First-principles data

Compound	Symmetry	System	Method	Remark	Result
Sc2AuGa3	P3m1	neutral vacancy on the Au sublattice, 36 atoms per supercell, pure elements as reference	r²SCAN+SOC	doubtful: it includes the strain energy of another functional's geometry	E_f 2.7 eV
Tl3TaS4	I-43m	Nb at the Ta position, sublattice concentration 1/4	PBEsol+DMFT	-	maximum PM-phase persistent d-shell moment 0.096 Bohr magnetons; maximum short-time (τ = 0) d-shell moment 1.648 Bohr magnetons